Simulation summary

[r²SCAN] amorphous InGaZnO4, O atom (bonded to 1 In and 3 Zn at 1.87 to 2.20 Å), defect-free, quenched sample 2 (remark: such values missed their lab check; a learned potential made the glass): ¹⁷O quadrupolar coupling constant C_Q = -2.59 MHz, electric field gradient asymmetry parameter = 0.84